Calculated properties

Calculations on the etch step (*O)SiF3 + HF(g) → *OH + SiF4(g) (HF breaking the last Si-O back bond; once the site has reacted with 2 HF) on a-SiO₂ surface at a coverage of 4.1 F nm⁻² (at the Si that starts bonded to F at 1.56, F at 1.57, F at 1.57 and O at 1.60 Å, whose 1.60 Å bond breaks, 1.45 nm² cell) with transition-state theory on HSE06-D3(BJ)//r2SCAN+rVV10 with a CCSD(T) cluster correction (remark: r2SCAN+rVV10 missed its lab check on barriers; one patch of a glass that a learned potential made; one site of one small amorphous model; the surface is metastable, as it has a lower form) yield a decadic logarithm of the barrier-crossing frequency per vacant site in s⁻¹ from the gas at 1 Torr and 25 °C of -13.8, a decadic logarithm of the barrier-crossing frequency per vacant site in s⁻¹ from the gas at 1 Torr and 250 °C of -7.0, a decadic logarithm of the barrier-crossing frequency per vacant site in s⁻¹ from the gas at 1 Torr and 600 °C of -3.3, a log base 10 of the per-second reaction rate constant of the adsorbed species at 25 °C of -9.2, a log base 10 of the per-second reaction rate constant of the adsorbed species at 250 °C of -0.4 and a log base 10 of the per-second reaction rate constant of the adsorbed species at 600 °C of 4.3.